At the PBEsol (partly with r²SCAN force constants) + T-matrix and Boltzmann transport level, interstitial H in ZnInGaO4 in R3m (ordered model, charge +1, no free-carrier scattering, 1e20 defects/cm³) (remark: the same calculation in r2SCAN missed its lab check on dopants that give free carriers; the defect's scattering is probably a little low; the real, disordered material conducts heat much less well; rough, as an atom is too loosely held to be harmonic) shows a mean phonon-defect scattering rate (1 THz) of 2.7 ns⁻¹ and a mean phonon-defect scattering rate (1.5 THz) of 28 ns⁻¹.
At the PBEsol (partly with r²SCAN force constants) + T-matrix and Boltzmann transport level, Br on O's site in wurtzite ZnO in P63mc (charge +1, no free-carrier scattering, 1e20 defects/cm³) (remark: the same calculation in r2SCAN missed its lab check on dopants that give free carriers; the defect's scattering is probably a little low; the longest shear waves are probably too slow) shows a mean phonon-defect scattering rate (0.5 THz) of 0.028 ns⁻¹ and a mean phonon-defect scattering rate (1 THz) of 0.74 ns⁻¹.